[r2SCAN ΔSCF on r2SCAN+rVV10 geometries] pristine am-Al2O3 surface, surface Al atom (bonded to 4 O; 2.4 Å below the adsorbate-free surface's top heavy atom) beside reacted ZnEt2 (split into C2H5Zn (on O) and C2H5 (on Al)), areal coverage of 0.90 per square nanometer (remark: its lab check passed, but had no case like this; one small patch, and a learned potential made the glass; other products may be lower): core-level Al 2p3/2 binding-energy shift (relative to the substrate's own line) = 0.36 eV, initial-state part of the Al 2p3/2 shift (relative to the substrate's own line) = 0.33 eV, final-state (screening) part of the Al 2p3/2 shift (relative to the substrate's own line) = 0.03 eV
[PBEsol ΔSCF on r2SCAN+rVV10 geometries] clean (10-10) surface of AlN, surface Al atom (bonded to 3 N, and to F of the adsorbate; 0.2 Å above the adsorbate-free surface's top heavy atom) beside reacted MoF6 (split into F4Mo (on Al and N) and 2 × F (on Al)), areal coverage of 1.08 per square nanometer (remark: its lab check passed, but had no case like this; other products may be lower): core-level Al 2p3/2 binding-energy shift (relative to the substrate's own line) = -0.19 eV